DFT results

Calculations on Sr2EuFeO5 (Fmmm) with r²SCAN+U yield a Fe–O nearest-neighbor distance of 1.85 angstrom, a Eu–O nearest-neighbor distance of 2.29 angstrom and a Sr–O nearest-neighbor distance of 2.38 angstrom.

Calculations on trigonal TlBiVCl6 (P-31c) with r²SCAN+U+rVV10 yield a m* of holes parallel to the (001) plane of 21 mₑ and a c-axis hole effective mass of 8.0 mₑ.

With DFT-r2SCAN, we obtain for monoclinic Ba8ZnGe2 (C2/m) an elastic stiffness constant C44 of 11.8 GPa, an elastic stiffness constant C55 of 9.0 GPa, an elastic stiffness constant C66 of 13.4 GPa, an elastic stiffness constant C15 of -2.1 GPa, an elastic stiffness constant C25 of -1.8 GPa and an elastic stiffness constant C35 of -0.9 GPa.

Calculations on orthorhombic Sr2PtO3 (Immm) with DFT-r2SCAN yield a Pt–O nearest-neighbor distance of 2.00 angstrom and a Sr–O nearest-neighbor distance of 2.45 angstrom.

With DFT-r2SCAN, we obtain for Ta2V3Cu (P63/mmc) an elastic stiffness constant C11 of 301 GPa, an elastic stiffness constant C12 of 164 GPa, an elastic stiffness constant C13 of 137 GPa, an elastic stiffness constant C33 of 378 GPa and an elastic stiffness constant C44 of 73.8 GPa.

Calculations on Sr2PtGa4Sn2 (I4/mmm) with DFT-r2SCAN yield an Im ε_inter at ħω = 0.5 eV of 55, an Im ε_inter at ħω = 0.75 eV of 51, an Im ε_inter at ħω = 1 eV of 42, an Im ε_inter at ħω = 1.25 eV of 25, an Im ε_inter at ħω = 1.5 eV of 25 and an Im ε_inter at ħω = 2 eV of 22.

Calculations on triclinic RbCON4H (P-1) with DFT-r2SCAN yield an elastic stiffness constant C45 of -0.5 GPa, an elastic stiffness constant C46 of -0.1 GPa and an elastic stiffness constant C56 of -1.9 GPa.

With DFT-r2SCAN, we obtain for tetragonal MgRh2Sb (I4/mmm) a mean Bader atomic volume of magnesium of 5.1 Å3, a mean Bader atomic volume of rhodium of 19.4 Å3 and a mean Bader atomic volume of antimony of 18.6 Å3.